Computed values

formula, system, functional, remark, result
OH-terminated amorphous SiO2 (4.1 OH/nm²), "reaction O-H* + SiH(NMe2)3 → O-SiH(NMe2)2* + HNMe2 (first ligand exchange), 1.45 nm² slab cell", RPBE//r2SCAN+rVV10, not checked against measurements; one patch of a glass that a learned potential made, "binding energy before reaction (negative if bound) 0.16 eV; energy change on going from the separated reactants to the separated products -0.57 eV; E_rxn at the most stable site found (separated products vs. separated reactants) -0.75 eV; ΔE_rxn from the separated reactants to the adsorbed products, prior to desorption -0.35 eV; energy required to desorb the gaseous product -0.22 eV"
bare wurtzite ZnO(10-10), "ligand transfer O* + TiF4 → O-TiF3* + F*, which hands F to a top Zn atom (originally bonded to 3 O), 1.34 nm² cell", ωB97M-V//r2SCAN+rVV10, not checked against measurements, initial-state adsorption energy E_ads (negative values indicate binding) -2.46 eV